Q: What does transition-state theory on RPBE with r²SCAN+rVV10's prefactor give for a single Mo adatom on Cu(111) with Sb in a quarter of its top layer (remark: not checked against measurements; functionals disagree on its spin; the added element's arrangement is assumed)?
A: The hopping rate per path in the easiest direction at 25 °C is 2.1e+08 s⁻¹, the hopping rate per path in the easiest direction at 100 °C is 1.3e+09 s⁻¹, the hopping rate per path in the easiest direction at 250 °C is 9.8e+09 s⁻¹ and the hopping rate per path in the easiest direction at 400 °C is 3e+10 s⁻¹.